DFT results

| compound | system | theory | remark | result |
|---|---|---|---|---|
| e + RuOBr4 → Br + RuOBr3+ + 2e (dissociative ionization, gas phase) | - | r2SCAN-D4//ωB97X-D3(BJ) | not checked against measurements | minimum energy thermochemically required for the reaction at 0 K 10.15 eV |
| NH3* + O* → NH2* + OH* on the Si-terminated C49-TiSi2(021) surface (lattice parameters a < c < b) | - | harmonic transition-state theory on optB88-vdW//rev-vdW-DF2 | the same calculation in rev-vdW-DF2 missed its lab check on barriers | log10 of the forward rate constant in site⁻¹ s⁻¹ at 200 °C and unit coverages 10.0; log10 of the forward rate constant in site⁻¹ s⁻¹ at 300 °C and unit coverages 10.4; log10 of the forward rate constant in site⁻¹ s⁻¹ at 400 °C and unit coverages 10.7; log10 of the reverse rate constant in s⁻¹ at 300 °C, per site at unit coverages 5.5 |
| a 5-layer stack of MoS2 in AbA CaC AcA CaC AcA stacking | sites lettered from the bottom, anions in capitals | HSE06 on r2SCAN+rVV10 geometries | not checked against measurements | valence-band maximum (VBM) at Γ vs. vacuum above the slab -5.766 eV; proportion of the valence-band-edge state localised in layer 1 from the bottom 9 %; proportion of the valence-band-edge state localised in layer 2 from the bottom 30 %; proportion of the valence-band-edge state localised in layer 3 from the bottom 35 %; proportion of the valence-band-edge state localised in layer 4 from the bottom 21 %; proportion of the valence-band-edge state localised in layer 5 from the bottom 4 % |
| cubic gallium monophosphide | tungsten dopant on a gallium site, -1 charge state, 1 × 10²⁰ defects per cm³, excluding phonon scattering by free carriers | HSE06 (partly with r2SCAN force constants) + T-matrix and Boltzmann transport | the same calculation in r2SCAN missed its lab check on dopants that give free carriers; the defect's scattering is probably a little low; from a small supercell, whose images affect the defect strongly | LTC at 300 K with the defect modelled solely by changes in interatomic force constants 84.1 W/mK |